DFT-HSE06 run on orthorhombic CaHgF4 [Cmmm, orthorhombic] finished: V/N = 16.5 Å3/atom
r2SCAN+U run on orthorhombic K2FeO3 [Pbcn, orthorhombic] finished: max. atomic moment = 3.12 Bohr magnetons, net magnetization = 0.00 T, FM stabilisation energy against the most favourable competing order = -62 meV per magnetic atom
r2SCAN+rVV10 run on orthorhombic BeHCl [Cmc21, orthorhombic], orbitals: Be Cl H finished: proportion of beryllium s states at the bottom of the conduction band of a free-standing single layer = 1 %, Be p-orbital character of the CBM in the freestanding monolayer = 73 %, proportion of chlorine s states at the bottom of the conduction band of a free-standing single layer = 11 %, Cl p-orbital character of the CBM in the freestanding monolayer = 4 %, proportion of hydrogen s states at the bottom of the conduction band of a free-standing single layer = 1 %
r2SCAN+rVV10 run on rhombohedral Al(SeO3)Cl·6H2O [R3, rhombohedral] finished: V/N = 8.6 Å3/atom
DFT-r2SCAN run on LiO3 [P42/ncm] (remark: the magnetic order is undecided) finished: max. atomic moment = 0.33 Bohr magnetons, net magnetization = 0.00 T, FM stabilisation energy against the most favourable competing order = -0.3 meV per magnetic atom
r2SCANh run on tetragonal Li5TaO5 [I-4, tetragonal] finished: V/N = 8.9 Å3/atom
DFT-r2SCAN run on orthorhombic ordered Zr0.5Ti0.5B2 [Cmmm, orthorhombic] finished: net spin moment = 0.00 μB per atom
DFT-r2SCAN run on K2Cu2NiO4 [C2/m] finished: net spin moment = 0.00 μB per atom